Calculated properties

We ran rVV10 on monoclinic Ga2B3N3P2 [#8] (at 5 GPa) and found that its hole effective mass mh* harmonically averaged over directions is 0.381 m_e.
We ran DFT (PBE) on tetragonal Ta2AgLaO7 [#119] and found that its hole effective mass mh* harmonically averaged over directions is 2.010 m_e.
We ran PET-OMAD-S (machine-learned potential) on monoclinic Ag8LuKSb4 [#12] and found that its bulk modulus is 60 GPa.
We ran DFT (PBE) on rhombohedral Ga2CdPdLi4 [#160] and found that its computed Eg is 0.00 eV.
When pyrochlore lutetium dititanate [#227] (at 8 GPa) is calculated with HSE03, the computed Eg is 3.99 eV.
When double perovskite AgK2SbCl6 (at 1 GPa) is calculated with PET-OMat-S (machine-learned potential), the volume is 29.5 Å3/atom.
We ran DFT (r2SCAN) on Al2PAs [R3m] (+1% biaxial strain in the (0001) plane) and found that its computed Eg (direct) is 2.610 eV.
When face-centered cubic hafnium metal is calculated with LAK, the C44 is 95.67 GPa, the isotropically averaged Drude plasma energy is 5.472 eV, the ρ0λ averaged over transport directions is 8.347 10⁻¹⁶ Ω m², the Poisson's ratio from the Hill-averaged bulk and shear moduli is 0.273, the speed of sound (longitudinal, polycrystalline) is 3.830 km/s and the transverse sound velocity vt of the polycrystalline aggregate is 2.139 km/s. As measured, Hf (P63/mmc) has a longitudinal speed of sound of 3840 m/s (polycrystal). As measured, Hf (hcp, P63/mmc) has a Poisson's ratio of 0.289 and a transverse speed of sound of 2000 m/s.
We ran DFT (PBE) on trigonal Cd8SSe4Te3 [#156] and found that its a-axis length is 4.473 Å, its cell length c is 29.25 Å, its volumetric mass density is 5.342 g/cc and its mean nearest-neighbour distance is 2.707 Å.
When monoclinic Ga2NAs [#8] (-0.5% biaxial strain in the (001) plane) is calculated with DFT (r2SCAN), the a-axis length is 13.32 Å, the cell length b is 3.572 Å, the cell length c is 8.612 Å, the volumetric mass density is 5.765 g/cc, the mean nearest-neighbour distance is 2.118 Å and the smallest first-neighbour distance of gallium is 1.939 Å.
When PbZnS2 [R-3m] is calculated with DFT (PBEsol), the volumetric mass density is 6.868 g/cc, the mean nearest-neighbour distance is 2.654 Å, the a-axis length is 3.823 Å, the cell length c is 19.30 Å and the average Zn-site bond length (6 nearest neighbors) is 2.567 Å.
When rhombohedral Ni4CaO8 [#166] is calculated with DFT (PBEsol), the net magnetic moment μ is 0.14 Bohr magnetons per atom.
We ran rev-vdW-DF2 on MoSe2 [R3m] (on the lattice of MoS2) and found that its mean nearest-neighbour distance is 2.500 Å and its average Se-site bond length (3 nearest neighbors) is 2.501 Å.
When ZrTiO4 [Cmmm] (+1.5% uniaxial strain along [001]) is calculated with rigid-ion Morse (force field), the volume is 11.7 Å3/atom.
We ran DFT (PBEsol) on orthorhombic TlYBr4 [#65] and found that its average ε∞ is 3.857.
We ran PBE+D3(BJ) on orthorhombic GeSn3O4 [#25] (at 4.5 GPa) and found that its a-axis length is 3.821 Å, its cell length b is 7.247 Å, its cell length c is 4.385 Å, its volumetric mass density is 6.738 g/cc, its mean nearest-neighbour distance is 2.123 Å and its average Ge-site bond length (4 nearest neighbors) is 2.063 Å.